{"formula": "EuTiCr3As5", "sg": "Cm", "xc": "DFT (r2SCAN)", "average volume per atom [Å³ per atom]": 18.9}
{"formula": "Co3NiS4", "sg": "Cm", "xc": "r2SCAN+rVV10", "average volume per atom [Å³ per atom]": 14.2}